rubidium molybdenum chloride (Rb$_{3}$Mo$_{2}$Cl$_{9}$) [P6$_{3}$/mmc, hexagonal], (11-20) facet | r2SCAN+U+rVV10 | surface energy 0.2 J/m2
Zr2Ti3Ge4 [Pnma], (120) surface | r²SCAN | work function 4.0 eV
In$_{5}$P$_{3}$Te$_{3}$ [Pmm2, orthorhombic] | derived from HSE06, and from the study of doping limits (r2SCAN, against HSE06's band edges) | span between the two doping limits 1.04 eV
mercury beryllium telluride (Hg$_{3}$BeTe$_{4}$) [P-43m, cubic] | r²SCAN | density 7.32 g/cm³ | energy above competing phases 31 meV/atom | cohesive energy 2.02 eV/atom
intermetallic FeCo$_{5}$Ga$_{4}$ [P4/mmm, tetragonal] | r²SCAN | mean energy of a set of vacancies 0.61 eV
In7GaSi8O28 [C2] | r2SCANh | volume 12 Å³/atom
ScC [Pnma], (111) surface | r²SCAN | work function 3.0 eV
iron germanide (FeGe$_{2}$) [I4/mcm, tetragonal], dilute As solute | r²SCAN | heat of solution of As 0.16 eV | heat of solution of As at saturation 0.31 eV | change of volume by one atom of As 1.7 Å³